M'-type yttrium tantalate, (010) face, t_film = 5.4 Å | MACE-MPA-0+D3(BJ) (machine-learned potential) | surface energy per unit area: 0.83 J/m^2
titanium molybdenum nitride (TiMoN₂) in P-3m1, (10-10) face, t_film = 7.4 Å | MACE-MPA-0 (machine-learned potential) | surface energy per unit area: 1.51 J/m^2
CaF2-type cobalt disilicide, (111) face, t_film = 6.2 Å | DFT-PBEsol | surface energy per unit area: 1.67 J/m^2
zinc metagermanate ilmenite, (11-20) face, t_film = 5.0 Å | vdW-DF (remark: doubtful: it includes the strain energy of another functional's geometry) | surface energy per unit area: 1.05 J/m^2
TiTaGe₂Si₂ in C2, (100) face, t_film = 4.3 Å | DFT (r2SCAN) | surface energy per unit area: 1.43 J/m^2
InGaAlAs3 in P3m1, (11-20) surface, 4.2 Å film | MACE-MPA-0 (machine-learned potential) | surface energy per unit area: 0.48 J/m^2
IrRh2Al3 in C2/m, (001) surface, 19.0 Å film | WC (remark: doubtful: it includes the strain energy of another functional's geometry) | surface energy per unit area: 1.95 J/m^2
half-Heusler ZrCoBi, (110) face, t_film = 8.7 Å | DFT-PBEsol | surface energy per unit area: 1.66 J/m^2
chromium nickel telluride (CrNiTe₂) in P-3m1, (11-20) face, t_film = 4.0 Å | PET-OMat-S (machine-learned potential) | surface energy per unit area: 0.22 J/m^2
thorium silicide (Th₃Si₂) in P4/mbm, (101) face, t_film = 7.3 Å | DFT-PBEsol | surface energy per unit area: 1.69 J/m^2
intermetallic NiAl₅ in Cmmm, (100) face, t_film = 7.8 Å | SevenNet-0 (machine-learned potential) | surface energy per unit area: 0.42 J/m^2
intermetallic TlBi₂ in P6/mmm, (11-20) face, t_film = 5.8 Å | PET-OMAD-S (machine-learned potential) | surface energy per unit area: 0.26 J/m^2